{"compound": "Br-modified H-Si(111) (originally one H on each top Si, 0.9 Br/nm² in place of H)", "system": "recoil ejection of SiBr from the surface, kick along the outward normal to the group SiBr as a whole, which has 3 Si-Si bonds to the surface and whose Si lies 2.26 Å below the highest atom, 1.15 nm² cell at 0 K, one trajectory after a recoil of 18.78 eV", "method": "r²SCAN molecular dynamics", "normal translational energy of SiBr at t = 9.09 fs [eV]": 17.87, "normal translational energy of SiBr at t = 18.56 fs [eV]": 15.67, "normal translational energy of SiBr at t = 28.31 fs [eV]": 13.38, "normal translational energy of SiBr at t = 38.43 fs [eV]": 11.96, "normal translational energy of SiBr at t = 50.73 fs [eV]": 10.79, "normal translational energy of SiBr at t = 61.79 fs [eV]": 9.81}
{"compound": "amorphous In-Ga-Zn oxide (In:Ga:Zn = 3:2:1)", "system": "O atom (neighbours Ga at 1.81 Å (which has 4 O), Ga at 1.88 Å (5 O), In at 2.10 Å (6 O); 3.45 Å from the defect) at an O vacancy holding one H (charge +1; as H on metal; the missing O was bonded to 3 In and 1 Ga; nearest metals In at 2.1 Å, In at 2.3 Å, In at 2.3 Å, Ga at 2.4 Å and Ga at 3.7 Å)", "method": "r²SCAN ΔSCF", "remark": "not checked against measurements; a learned potential made the glass; without the cell's charged background, about 0.2 eV higher per unit of positive charge", "XPS chemical shift ΔEb of the O 1s level relative to its mean in the defect-free film [eV]": -0.79}
{"compound": "α-cristobalite SiO2(101) with 4.9 single Si-OH groups per nm²", "system": "reaction O-H* + Mn(iPr-amd)2 → O-Mn(iPr-amd)* + HiPr-amd (first ligand exchange; iPr-amd = N,N'-diisopropylacetamidinato), 1.63 nm² cell", "method": "RPBE//r²SCAN+rVV10", "remark": "not checked against measurements", "E_ads of the unreacted molecule (negative = bound) [eV]": 0.63}
{"compound": "wurtzite AlN", "system": "vacancy–Be defect pair (V_N–Be_Al), in its lowest form at each charge", "method": "r²SCAN", "remark": "not checked against measurements", "relaxation volume in charge state 0 [Å3]": -4.8, "rate of change of formation energy with (001) in-plane biaxial tensile strain at charge 0 [meV/%]": 64, "lowest slope of formation energy vs. tensile strain among defect orientations, uniaxial stress along [100], charge 0 [meV/%]": -1, "rate of change of the formation energy with uniaxial-stress tensile strain along [100], q = 0, highest value over orientations [meV/%]": 69}